Computed values

Within r2SCAN, trigonal Cu2 Te2 Tl1 (P$\bar{3}$m1) is found to have a volume per atom of 25.8 Å3/atom.
Within r2SCAN+rVV10, tetragonal Ba3 Bi1 O5 (P4/m) is found to have a computed electronic band gap of 0.00 eV.
Within a learned potential, on a structure that the potential relaxed and DFT didn't, tetragonal Al2 La3 N3 (I4/mmm) is found to have a MLIP-relaxed volume (no DFT relaxation) of 18.03 Å3/atom, a MLFF formation energy E$_{form}$ of the MLFF-optimised structure without DFT re-optimisation of -1.161 eV per atom and an energy relative to competing phases from a machine-learning potential, on a geometry optimized with the potential but not with DFT of 92 meV/atom.
trigonal O2 Te1 Zr2 (P$\bar{3}$m1) was studied in r2SCAN, where its ΔE$_f$ equals -2.37 eV per atom.